DFT results

Q: What does r2SCAN on HSE06 geometries give for a defect pair of silicon substituting for hafnium and niobium substituting for hafnium (Si$_{Hf}$–Nb$_{Hf}$) in monoclinic HfO$_2$ in P2$_1$/c, No. 14 (charge 0, spin 1/2, about C1 symmetry)?
A: The total hafnium spin population is 0.07 electrons, the total niobium spin population is 0.74 electrons, the total oxygen spin population is 0.20 electrons and the total silicon spin population is 0.00 electrons.